At the HSE06 on r2SCAN geometries level, an O atom (bonded to 2 In and 1 Ga; 3.86 Å from the defect) at interstitial H (charge -1; as a hydroxyl; nearest metals Ga at 2.4 Å, Zn at 2.6 Å, Ga at 2.6 Å, In at 2.7 Å and In at 2.9 Å) in amorphous InGaZnO4 (cooled at 3 K/ps) (remark: such values missed their lab check; a learned potential made the glass; metals trap two of the electrons, and in HSE06 such forms are almost never as stable as charge +1; includes a lasting rearrangement of the glass) shows an electric quadrupole coupling constant C_Q of the O-17 nucleus of 5.52 MHz.